1. Ta5Se4 (space group I4/m): CHGNet 0.3.0 (machine-learned potential) GH 11.66 GPa, VRH Young's modulus 32.74 GPa, second-order elastic constant C11 71.16 GPa, second-order elastic constant C12 51.34 GPa, second-order elastic constant C13 51.35 GPa, second-order elastic constant C33 64.33 GPa